DFT results

Q: What does rVV10 give for ZrPt2S2Se4 [#8] (remark: without LO-TO splitting)?
A: The highest zone-center phonon is 340 cm⁻¹.

Q: What does MACE-MPA-0 (machine-learned potential) give for the tantalum germanide TaGe [#225] (remark: without LO-TO splitting)?
A: The highest zone-center phonon is 194 cm⁻¹.

Q: What does DFT (LDA) give for NaPS [#11] (remark: without LO-TO splitting)?
A: The highest zone-center phonon is 532 cm⁻¹.

Task: estimate the DFT-r2SCAN result for ordered BaScAgSe0.5S2.5 [#8] (remark: without LO-TO splitting).
Answer: highest zone-center phonon 292 cm⁻¹

Q: What does GAM give for ordered In1.5Ga0.5NAs [#8] (-0.5% biaxial strain in the (010) plane) (remark: without LO-TO splitting)?
A: The highest zone-center phonon is 473 cm⁻¹.

Task: estimate the PET-OMat-S (machine-learned potential) result for LaGeN2F [#63] (-1.6% uniaxial strain along [100]) (remark: without LO-TO splitting).
Answer: highest zone-center phonon 925 cm⁻¹

Task: estimate the DFT-r2SCAN result for the titanium iron cobalt silicide TiFeCoSi [#216] (+1.5% biaxial strain in the (001) plane) (remark: without LO-TO splitting).
Answer: highest zone-center phonon 353 cm⁻¹

Q: What does DFT-r2SCAN give for Co4Si [I4/m] (-1.5% uniaxial strain along [001]) (remark: without LO-TO splitting)?
A: The highest zone-center phonon is 325 cm⁻¹.

Q: What does DFT-PBEsol give for PbCdSe2 [Pmc21] (remark: without LO-TO splitting)?
A: The highest zone-center phonon is 190 cm⁻¹.

Q: What does DFT-PBEsol give for the tantalum tin selenide TaSnSe2 [#187] (remark: without LO-TO splitting)?
A: The highest zone-center phonon is 282 cm⁻¹.

Task: estimate the DFT-PBEsol result for CdZnTe2 [Pmm2] (+2% biaxial strain in the (001) plane) (remark: without LO-TO splitting).
Answer: highest zone-center phonon 181 cm⁻¹

Task: estimate the r²SCAN+D3(BJ)-ATM result for ordered Cs1.5Rb0.5S [#115] (at 0.5 GPa) (remark: without LO-TO splitting).
Answer: highest zone-center phonon 186 cm⁻¹